Simulation summary

r2SCAN + spin-orbit coupling gives tetragonal BiF4 in I4/mmm a valence spin splitting of 0.00 meV, a valence spin splitting coefficient α of 0.00 eV Å, a conduction spin splitting of 0.00 meV and a conduction spin splitting coefficient α of 0.00 eV Å. DFT-r2SCAN predicts that Mg3Pd4Au in Pmmm has an interband ε2 (3 eV) of 7.9 and an interband ε2 (5 eV) of 4.7. DFT-r2SCAN predicts that monoclinic SrPb2OsO6 in P21/c has a magnetisation of 0.15 T and a spin polarisation at Fermi level of 100 %. DFT-r2SCAN predicts that monoclinic Ba3PdIn in C2/m has a quadrupole coupling size (In) of 219 MHz and a highest NQR line (In) of 35.5 MHz.